1. Er$_{11}$Ir$_{4}$Tl$_{9}$ intermetallic [Cmmm], (010) slab: r²SCAN surface energy σ 1.08 J m⁻²
2. gadolinium oxyorthosilicate (Gd$_{2}$SiO$_{5}$) [C2/c], (11$\bar{1}$) slab: r²SCAN surface energy σ 1.14 J m⁻²